Formula, System, Functional, Remark, Isotropic ¹⁷⁷Hf hyperfine coupling a [MHz], Axial ¹⁷⁷Hf hyperfine coupling b (A∥ = a + 2b) [MHz]
monoclinic HfO2, "complex formed by a F interstitial defect and a H interstitial defect, charge +1, spin 1/2, about C1 symmetry, nucleus: Hf with 7 O at 2.05 to 2.32 Å and 1 F at 2.22 Å, 2.21 Å from the atom with the most spin", HSE06, the isotropic part lacks core polarization, -8.69, 0.95